| compound | functional | remark | result |
|---|---|---|---|
| gas-phase reaction ZrI4 + NH3 → ZrI3(NH2) + HI | CCSD(T)//PBE0-D3(BJ) | not checked against measurements; the barrier from the reactants' complex may be much higher | activation enthalpy at 298 K (one step, from separated reactants) 79.0 kJ/mol |
| the gas-phase ligand exchange Nb((CH3)3CN)(N(CH3)2)3 + SiH2Cl2 → Nb((CH3)3CN)(N(CH3)2)2Cl + SiH2ClN(CH3)2 | PBE0-D3(BJ)//ωB97X-D3(BJ) | not checked against measurements | activation enthalpy at 298 K (from separated reactants, singlet path) -2.4 kJ/mol |
| gas-phase reaction SiH3(NEt2) + HF → SiH3F + HNEt2 | CCSD(T)//PBE0-D3(BJ) | not checked against measurements; the barrier from the reactants' complex may be much higher | activation enthalpy at 298 K (one step, from separated reactants) 12.2 kJ/mol |
| the gas-phase reaction MoO2Cl2 + NH3 → MoO2Cl(NH2) + HCl | PBE0-D3(BJ) | not checked against measurements; the barrier from the reactants' complex may be much higher | activation enthalpy at 298 K (one step, from separated reactants) 60.3 kJ/mol; activation entropy at 298 K and 1 bar (one step, from separated reactants) -139 J/(mol K) |
| the gas-phase reaction Si(iPr)Cl3 → SiHCl3 + propene | r²SCAN-D4//PBE0-D3(BJ) | not checked against measurements | activation enthalpy at 298 K (one step) 324.5 kJ/mol |
| gas-phase reaction Al(CH3CH(CH3)O)(N(CH3)2)2 → Al(CH3CH(CH2)O)(N(CH3)2) + HN(CH3)2 | r²SCAN-D4//PBE0-D3(BJ) | the same calculation in ωB97M-V missed its lab check on main-group barriers; the saddle lies below the separated products | activation enthalpy at 298 K (one step) 145.5 kJ/mol |
| gas-phase reaction SiI3OCH(CH2N(CH3)2)(CH3) → CH3N(CH3)CH2CHCH2 + SiI3OH | optB88-vdW//PBE0-D3(BJ) | the same calculation in ωB97M-V missed its lab check on main-group barriers | activation enthalpy at 298 K (one step) 185.3 kJ/mol |
| gas-phase reaction Sn(OtBu)4 + H2S → Sn(OtBu)3(SH) + tBuOH | ωB97M-V//PBE0-D3(BJ) | not checked against measurements; the barrier from the reactants' complex may be much higher | activation enthalpy at 298 K (one step, from separated reactants) 30.5 kJ/mol; Gibbs energy of activation at 298 K and 1 bar (one step, from separated reactants) 78 kJ/mol; Gibbs energy of activation at 500 K and 1 bar (one step, from separated reactants) 110 kJ/mol; Gibbs energy of activation at 700 K and 1 bar (one step, from separated reactants) 141 kJ/mol |